Calculated properties

[r2SCAN] Ba3IrO5 (P4212): E_form = -2.3 eV/atom
[r2SCAN+rVV10] TiRu2P3 (No. 19): E_form = -0.8 eV/atom
[r2SCAN] ReB2-type RuB2 (P63/mmc): E_form = -0.3 eV/atom
[r2SCAN] SrRuO5 (No. 9): E_form = -1.4 eV/atom
[r2SCAN+rVV10] Th3Sb3As (No. 161): E_form = -1.2 eV/atom
[r2SCAN] MgCr6Sn (No. 63): E_form = 0.0 eV/atom
[r2SCAN+rVV10] CoGaSe3 (No. 12): E_form = -0.4 eV/atom
[r2SCAN] Cu2Ge2O5 (Pnma): E_form = -1.2 eV/atom
[r2SCAN] In2TaO5 (No. 65): E_form = -2.2 eV/atom
[r2SCAN] Mo2NiPt3 (Pmma): E_form = -0.3 eV/atom
[r2SCAN+rVV10] AgCuZnGeTe4 (No. 82): E_form = -0.2 eV/atom
[PBEsol] Ti2MoMn (No. 225): E_form = -0.1 eV/atom
[r2SCAN+rVV10] Nb2S5 (R-3m): E_form = -0.9 eV/atom
[r2SCAN] SrAgAl (No. 63): E_form = -0.2 eV/atom
[r2SCAN] ZnGa2S4 (P-1): E_form = -0.8 eV/atom
[r2SCAN] SrFe5Ni4Si4 (No. 140): E_form = -0.3 eV/atom
[r2SCAN+rVV10] ScSiBi4 (P21/m): E_form = -0.1 eV/atom
[r2SCAN] CaSiAs2S6 (No. 1): E_form = -0.7 eV/atom
[r2SCAN+rVV10] Si4O8(O2) (No. 1): E_form = -2.6 eV/atom
[r2SCAN] BaInNb2N5 (No. 33): E_form = -0.9 eV/atom
[r2SCAN+U] alpha-CoSO4: E_form = -1.6 eV/atom [measured: formation enthalpy = -888.26 kJ/mol, or -1.5344 eV/atom (α, 298.15 K, solution calorimetry)]
[r2SCAN+U] K2Mn7Fe4O20(OH)2 (P-1): E_form = -1.8 eV/atom
[r2SCAN] BaV2Sb2 (No. 25): E_form = -0.5 eV/atom
[r2SCAN] VWNi2 (I-4m2): E_form = 0.0 eV/atom